First-principles data

Compound; Symmetry; Case; Functional; Remark; Result; expt.
AgCu2SbSe4; I-42m; at 300 K; r²SCAN; -; "size of cubic forces relative to harmonic forces in per cent for classical thermal motion 26; percent of heat-carrying phonon scattering due to four-phonon processes 28; off-diagonal contribution to lattice thermal conductivity in percent 10"; -
NaCl-type terbium(III) nitride; -; positive charge carriers (holes); HSE06; -; "thermopower S with 1e+18 carriers/cm³ at 900 K 216 μV/K; thermopower S with 1e+19 carriers/cm³ at 900 K 463 μV/K; thermopower S with 1e+20 carriers/cm³ at 900 K 283 μV/K; thermopower S with 1e+21 carriers/cm³ at 900 K 142 μV/K"; -
Ba2Cu(BO3)2; C2/m; -; r²SCAN; -; enthalpy of formation -2.59 eV per atom; -
monoclinic Ca2GaPt2; No. 15; -; PBEsol + SOC; -; ħω_ph at 50% of cumulative ρ(77 K) 11 meV; -
orthorhombic Bi2OSe2; No. 36; -; r2SCAN+rVV10; -; "average second-order on-site IFC of Bi atoms 111 N/m; average second-order on-site IFC of O atoms 107 N/m; average second-order on-site IFC of Se atoms 79 N/m"; -
orthorhombic Li2Si2O5 (LS2); No. 37; -; r²SCAN; -; enthalpy of formation -2.83 eV per atom; formation enthalpy = -602.5 kcal/mol, or -2.903 eV/atom (298 K, crystalline, from the elements)
monoclinic BeHgTe2; No. 8; -; r2SCAN+rVV10 and r2SCAN; -; "elastic constant C11 92.5 GPa; elastic constant C12 25.5 GPa; elastic constant C13 34.3 GPa; elastic constant C22 81.0 GPa; elastic constant C23 39.4 GPa; elastic constant C33 88.0 GPa"; -
orthorhombic AsMgO5V; No. 19; 600 K; r²SCAN; -; "lattice thermal conductivity κ_L of an individual 100 nm crystallite along the a axis 1.1 W m-1 K-1; κ_L along b in a single 100 nm grain 1.1 W m-1 K-1; intragrain lattice thermal conductivity along c for a grain size of 100 nm 1.5 W m-1 K-1"; -
monoclinic Ga2S3 (digallium trisulfide); No. 8; -; r2SCAN+rVV10 and r2SCAN; signs depend on the cell's orientation; "piezoelectric coefficient d11 6.5 pC/N; piezoelectric coefficient d12 -1.4 pC/N; piezoelectric coefficient d13 -3.6 pC/N; piezoelectric coefficient d15 -1.6 pC/N; piezoelectric coefficient d24 -1.3 pC/N; piezoelectric coefficient d26 -3.8 pC/N"; -
orthorhombic CuRb2Se4Ta; No. 70; -; r2SCAN+rVV10; -; "dω/dP of the highest-frequency phonon 4.2 cm-1/GPa; Gruneisen parameter of the highest phonon mode 0.29; lowest mode gamma of vibrations at 50 cm-1 or higher 0.2; volumetric elastic modulus 20 GPa"; -
tetragonal Al7Cu2Fe; No. 128; XPS Al 2p signal, reference: aluminium, in space group 225; r²SCAN; -; "binding energy E_B (E_F = 0) 72.50 eV; core-level binding energy shift -0.20 eV; initial-state contribution to the core-level shift -0.40 eV; final-state contribution to the core-level shift 0.20 eV"; -
half-Heusler BiHoNi; -; electron transport; HSE06; -; "maximum S²σ/τ at 300 K 21 ×10¹⁰ W/(m K² s); maximum S²σ/τ at 600 K 51 ×10¹⁰ W/(m K² s); maximum S²σ/τ at 900 K 86 ×10¹⁰ W/(m K² s)"; -
perovskite yttrium orthoscandate; -; -; r²SCAN; -; specific heat at constant volume at 298 K 0.539 J/g·K; -
rhombohedral Ca3IrO6; No. 148; -; r²SCAN; -; "r.m.s. amplitude of thermal vibration of Ca along the c-axis at T = 298 K 0.084 Å; rms displacement of Ca perpendicular to c at 298 K 0.076 Å; r.m.s. amplitude of thermal vibration of Ir along the c-axis at T = 298 K 0.063 Å; rms displacement of Ir perpendicular to c at 298 K 0.058 Å; r.m.s. amplitude of thermal vibration of O along the c-axis at T = 298 K 0.088 Å; rms displacement of O perpendicular to c at 298 K 0.082 Å"; -
monoclinic AlBiO6Sr3; No. 14; -; r²SCAN; -; "single-axis rms displacement u_rms (Sr, 0 K) 0.038 Å; single-axis rms displacement u_rms (Bi, 0 K) 0.032 Å; single-axis rms displacement u_rms (Al, 0 K) 0.042 Å; single-axis rms displacement u_rms (O, 0 K) 0.059 Å"; -
tetragonal PrAsO4 (praseodymium orthoarsenate); No. 88; 300 K; r²SCAN; -; "median mean free path of heat-carrying phonons 40 nm; median speed of heat-carrying phonons 3.0 km s⁻¹; thermal-conductivity-weighted median phonon lifetime 11 ps"; -
orthorhombic ordered BaTe0.25Se0.75; No. 47; electron transport; r2SCAN + SOC; -; "thermopower S with 1e+18 carriers/cm³ at 300 K -496 μV/K; thermopower S with 1e+19 carriers/cm³ at 300 K -301 μV/K; thermopower S with 1e+20 carriers/cm³ at 300 K -125 μV/K; thermopower S with 1e+21 carriers/cm³ at 300 K -32 μV/K"; -
orthorhombic CsSnF3 (cesium trifluorostannate); No. 62; electron transport; HSE06 + SOC; -; "maximum S²σ/τ at 300 K 9.3 ×10¹⁰ W/(m K² s); maximum S²σ/τ at 600 K 25 ×10¹⁰ W/(m K² s); maximum S²σ/τ at 900 K 35 ×10¹⁰ W/(m K² s)"; -
BaCaSiS4; P21/m; holes; HSE06 + SOC; -; "thermopower S with 1e+18 carriers/cm³ at 300 K 570 μV/K; thermopower S with 1e+19 carriers/cm³ at 300 K 374 μV/K; thermopower S with 1e+20 carriers/cm³ at 300 K 194 μV/K; thermopower S with 1e+21 carriers/cm³ at 300 K 52 μV/K"; -
Ca2Ga2O5; Ima2; -; r²SCAN; signs depend on the cell's orientation; "second-order NLO tensor element d31 -1.22 pm/V; second-order NLO tensor element d33 0.82 pm/V; second-order NLO tensor element d32 -0.61 pm/V"; -
tetragonal GaPSe4; No. 82; -; r2SCAN+rVV10; -; "phonon free energy F_ph(50 K) 33 meV per atom; phonon free energy F_ph(100 K) 28 meV per atom; phonon free energy F_ph(200 K) 7 meV per atom; phonon free energy F_ph(298 K) -24 meV per atom; phonon free energy F_ph(600 K) -163 meV per atom; phonon free energy F_ph(1000 K) -406 meV per atom"; -
FeSiP3O11; R-3c; at 600 K; r2SCAN+U; -; "lattice thermal conductivity κ_L of an individual 100 nm crystallite along the a axis 2.0 W m-1 K-1; κ_L along b in a single 100 nm grain 2.0 W m-1 K-1; intragrain lattice thermal conductivity along c for a grain size of 100 nm 2.2 W m-1 K-1"; -
Cs3B6H12Se4Br; P63mc; -; HSE06; -; "high-frequency dielectric constant 3.04; n 1.74; n_max − n_min 0.000; below-bandgap Fresnel reflectance 0.074; electronic polarizability α_e 42.8 Å³ per formula unit"; -
monoclinic Ba5Bi2O10; No. 9; -; r²SCAN; -; "max. EO coefficient r_ij 4.62 pm/V; max. electro-optic FOM (n³r) 39.6 pm/V; largest electro-optic n³r normalised to the permittivity along the field 2.25 pm/V"; -
orthorhombic Mg3Mn2O8; No. 64; -; r2SCAN+U; -; "O rms displacement from equilibrium along a, ⟨u_a²⟩^(1/2), at 298 K 0.078 Å; O rms displacement from equilibrium along b, ⟨u_b²⟩^(1/2), at 298 K 0.081 Å; r.m.s. amplitude of thermal vibration of O along the c-axis at T = 298 K 0.080 Å"; -
triclinic B2In2MgO6; No. 2; 300 K; r²SCAN; -; "frequency ω at which the normalized cumulative κ_L reaches 50% 58 cm-1; frequency ω at which the normalized cumulative κ_L reaches 90% 200 cm-1"; -
Pd(O2)F2; P-1; -; r2SCAN+rVV10; without LO-TO splitting; highest optical phonon frequency at Γ 1190 cm-1; -
rhombohedral GeSb2Te4 (GST-124); No. 160; -; r2SCAN and r2SCAN+rVV10; -; "high-frequency dielectric constant 39.5; lattice contribution to the permittivity ε_latt 57.0; n 6.29; n_max − n_min 1.975; below-bandgap Fresnel reflectance 0.526; electronic polarizability α_e 48.8 Å³ per formula unit"; GeSb2Te4 (amorphous): refractive index = 4.1 (film, at 650 nm)
RbCuO; I4/mmm; holes; r2SCAN + SOC; "The undoped crystal's own electrons and holes change the coefficient by 10 μV/K or more up to 10¹⁸ per cm³ at 900 K, and the second set's often at heavier doping and lower temperature too. Those values hang on the gap, and on giving electrons and holes the same relaxation time. r2SCAN usually makes a gap too narrow; The holes are so heavy that they may hop rather than move in bands, which the calculation assumes"; "maximum S²σ/τ at 300 K 7.0 ×10¹⁰ W/(m K² s); maximum S²σ/τ at 600 K 5.9 ×10¹⁰ W/(m K² s); maximum S²σ/τ at 900 K 4.9 ×10¹⁰ W/(m K² s)"; -
rhombohedral O16Sr2Zr7; No. 148; electron transport; HSE06 + SOC; -; "thermopower S with 1e+18 carriers/cm³ at 600 K -800 μV/K; thermopower S with 1e+19 carriers/cm³ at 600 K -601 μV/K; thermopower S with 1e+20 carriers/cm³ at 600 K -403 μV/K; thermopower S with 1e+21 carriers/cm³ at 600 K -207 μV/K"; -
monoclinic ordered In0.25Al0.75N; No. 8; -; r²SCAN; -; low-frequency dielectric constant 9.1; -
YNiP; P63/mmc; -; r²SCAN; -; "Drude plasma frequency 3.7 eV; Fermi velocity v_F (rms) 0.42 ×10⁶ m/s; ω_log 20 meV; coupling-weighted RMS phonon energy 24 meV; product λ⟨ω²⟩ of electron-phonon coupling strength and mean-square phonon energy 190 meV²; energy below which phonons contribute 50% of the EPC constant λ 19 meV"; -